Calculated properties

Ge(110)/AuZn interface; r2SCAN meta-GGA; interface energy: 0.70 J/m²
Si(111)/Ta₅Si₃ interface, with segregated Cl; r2SCAN meta-GGA; interface energy: 1.26 J/m²